First-principles data

Compound & Symmetry & System & Theory & Remark & Result \\
\hline
HfTaZn$_{4}$ & P-6m2, No. 187 & - & r²SCAN & the magnetic order is undecided & net spin moment 0.0 μ_B/atom \\
NaMn$_{2}$AuP$_{2}$ & I4mm, No. 107 & transition: Néel & r²SCAN & - & ΔE (magnetically ordered → spin-disordered) 271 meV per spin; ratio of spin-disordered to spin-ordered local moment magnitude 102 %; pressure difference Δp (magnetically disordered minus ordered) 1.4 GPa \\
Ca$_{3}$CTe & Pm-3m, No. 221 & - & r²SCAN & - & ρ 3.43 g/cc; energy of cohesion 3.93 eV per atom; electronic density of states at the Fermi level N(E$_{F}$) 0.102 per eV per atom \\
YAl2SbSe6 & Pm & - & at 0 K, r2SCAN+rVV10 & - & largest clamped electro-optic coefficient 16.92 pm/V; maximum clamped electro-optic figure of merit n³r 347.0 pm/V; largest clamped electro-optic figure of merit n³r/ε with ε along the field 9.37 pm/V \\
SrCu$_{2}$O$_{3}$ & Cmmm, No. 65 & - & vdW-DF-cx & - & ΔH$_{f}$ -1.4 eV per atom \\
BaAg$_{2}$S$_{2}$ & P-3m1, No. 164 & - & optB86b-vdW & - & net spin moment 0.0 μ_B/atom \\
YRhGeH & P4/nmm, No. 129 & - & r²SCAN & - & net spin moment 0.0 μ_B/atom \\
HfTiBe2 & Fm-3m & - & linear response in PBEsol & - & electron-phonon coupling constant λ 0.13 \\